DFT results

Si(001)-(2×1):Cl, reaction SiCl2(g) + Cl* → SiCl3* (insertion in a surface bond) at a surface Ge atom next to Ge, in-plane supercell area 2.36 nm²; r2SCAN+rVV10 (remark: not checked against measurements); binding energy before reaction (negative if bound): -0.32 eV; reaction energy relative to the separated reactants: -2.05 eV
α-cristobalite SiO₂(101) slab terminated by 4.9 single Si–OH groups per nm² of surface, etch step (*O)3GeF + H2O(g) → (*O)2GeF(OH) + *OH (H2O breaking the Ge-O back bond; Ge in place of the reacting Si atom), A_cell = 1.63 nm²; HSE06-D3(BJ)//r2SCAN+rVV10 with a CCSD(T) cluster correction (remark: not checked against measurements); binding energy of the reactant to the surface (negative if bound): -0.66 eV; reaction energy from separated reactants to product: 0.07 eV
Si(110) surface with each topmost Si atom bonded to one H atom, etch step (*Si)(*SiH)2SiH + NH3(g) → (*SiH)2SiH(NH2) + *SiH (NH3 breaking the Si-Si back bond), A_cell = 1.25 nm²; HSE06-D3(BJ)//r2SCAN+rVV10 (remark: not checked against measurements); binding energy of the reactant to the surface (negative if bound): -0.14 eV; reaction energy from separated reactants to product: 0.32 eV; ΔEr for the best of the sites examined (separated reactants to product): 0.28 eV
clean α-Al₂O₃(0001) surface, ligand transfer O* + SiF4 → O-SiF3* + F*, which hands F to a top Al atom (originally bonded to 3 O), 1.37 nm² slab cell; rev-vdW-DF2//r2SCAN+rVV10 (remark: not checked against measurements); initial-state adsorption energy E_ads (negative values indicate binding): -2.01 eV; reaction energy from the separated reactants to the product: -3.02 eV